Simulation summary

* N on O's site in amorphous InGaZnO4 of low density (5.24 g/cm³), at an O site originally bonded to Zn at 1.86 Å, Zn at 1.89 Å, In at 2.05 Å: DD-PBE0 (remark: a learned potential made the glass; not checked against measurements, and a related check on crystals missed; one site in one model) charge-state transition level (1-/1+) under the CBM 1.51 eV, charge-state transition level (1-/1+) referenced to the VBM 2.33 eV